Ir2NiSi6 in I4/mmm, (100) surface, 7.9 Å film
functional: GGA-PBEsol
surface energy: 1.57 J m-2

zinc blende CdO(110) surface, 7.3 Å film
functional: GGA-PBE
surface energy: 0.69 J m-2
experimental value: CdO (Fm-3m): mean surface energy = 0.5 J/m² (rough surface enthalpy from heat of dissolution of powder, heat of solution calorimetry)

Nb(110) surface, 4.7 Å film
functional: EAM (force field)
surface energy: 1.96 J m-2
experimental value: Nb (Im-3m): mean surface energy = 2.1 J/m² (high temperature, printed temperature unit doubtful)

wurtzite AlP(10-10) surface, 6.7 Å film
functional: LDA
surface energy: 0.94 J m-2

MoPt2(001) surface in Immm, #71, 4.1 Å film
functional: optB88-vdW
remark: doubtful: it includes the strain energy of another functional's geometry
surface energy: 2.55 J m-2

Co2PAs in Pmn21, (010) surface, 10.4 Å film
functional: GGA-PBEsol
surface energy: 1.91 J m-2

Pd(001) surface, 11.7 Å film
functional: r²SCAN
surface energy: 1.72 J m-2
experimental value: Pd (fcc, Fm-3m): mean surface energy = 2.1 J/m²

Pb2ZrTiO6(010) surface in Amm2, #38, 8.0 Å film
functional: GGA-PBE
surface energy: 0.59 J m-2

1T-PdTe2(10-10) surface, 7.0 Å film
functional: LDA
remark: doubtful: it includes the strain energy of another functional's geometry
surface energy: 0.67 J m-2

lacunar spinel Mo4GaSe8(001) surface, 10.1 Å film
functional: MACE-MPA-0 (machine-learned potential)
surface energy: 0.38 J m-2

LiSbSe2(010) surface in Cm, #8, 5.6 Å film
functional: PET-MAD-S 1.6 (machine-learned potential)
surface energy: 0.13 J m-2

GaAl2As3(100) surface in Imm2, #44, 4.1 Å film
functional: PET-OMAD-S (machine-learned potential)
surface energy: 0.64 J m-2

SnGeSSe(110) surface in Pmc2_1, #26, 14.6 Å film
functional: PET-OMat-S (machine-learned potential)
surface energy: 0.20 J m-2

covellite CuS(0001) surface in P6_3/mmc, #194, 5.4 Å film
functional: PET-MAD-S 1.6 (machine-learned potential)
surface energy: 0.72 J m-2

C40 NbSi2(0001) surface, 10.9 Å film
functional: GGA-PBE
remark: doubtful: it includes the strain energy of another functional's geometry
surface energy: 2.27 J m-2

rock salt BaSe(110) surface in Fm-3m, #225, 14.1 Å film
functional: PBE+D3
remark: doubtful: it includes the strain energy of another functional's geometry
surface energy: 0.71 J m-2

In2TeS in Pmn21, (100) surface, 8.4 Å film
functional: LAK
remark: doubtful: it includes the strain energy of another functional's geometry
surface energy: -0.03 J m-2

RuPdGe2 in Pmn21, (010) surface, 5.8 Å film
functional: r²SCAN
surface energy: 2.04 J m-2

Cd3SSeTe(11-20) surface in P3m1, #156, 4.4 Å film
functional: PBEsol+D3(BJ)
remark: doubtful: it includes the strain energy of another functional's geometry
surface energy: 0.43 J m-2

Pb6SeS5(010) surface in C2/m, #12, 12.8 Å film
functional: GGA-PBE
surface energy: 0.28 J m-2

Mn2B in I4/mcm, (101) surface, 4.8 Å film
functional: PET-MAD-S 1.6 (machine-learned potential)
surface energy: 3.87 J m-2

YSeH(11-20) surface in P-6m2, #187, 9.5 Å film
functional: GGA-PBEsol
surface energy: 1.24 J m-2

SrCuNiAs2(100) surface in I-4m2, #119, 8.3 Å film
functional: MACE-MPA-0 (machine-learned potential)
surface energy: 0.78 J m-2

tetragonal BaFe2As2(101) surface in I4/mmm, #139, 3.8 Å film
functional: PET-OMat-S (machine-learned potential)
surface energy: 0.82 J m-2

alpha-quartz GeO2 in P3221, (0001) surface, 9.5 Å film
functional: rigid-ion Morse (force field)
surface energy: 1.22 J m-2

epsilon-FeSi-type NiSi(001) surface, 6.7 Å film
functional: GGA-PBE
remark: doubtful: it includes the strain energy of another functional's geometry
surface energy: 0.82 J m-2

half-Heusler ScAuSn(110) surface, 20.7 Å film
functional: SevenNet-l3i5 (machine-learned potential)
surface energy: 0.79 J m-2

K5Cl3Br2 in Immm, (100) surface, 6.7 Å film
functional: GGA-PBE
remark: doubtful: it includes the strain energy of another functional's geometry
surface energy: 0.28 J m-2

AgAl(11-20) surface in R-3m, #166, 7.3 Å film
functional: GGA-PBEsol
surface energy: 1.01 J m-2

ordered Rb0.5K0.5Cl(110) surface in P4/mmm, #123, 19.7 Å film
functional: GGA-PBE
surface energy: 0.10 J m-2

TiN(110) surface, 7.5 Å film
functional: MEAM (force field)
surface energy: 2.49 J m-2

ordered Hf0.5Ti0.5Ge(010) surface in Amm2, #38, 5.6 Å film
functional: LDA
surface energy: 1.91 J m-2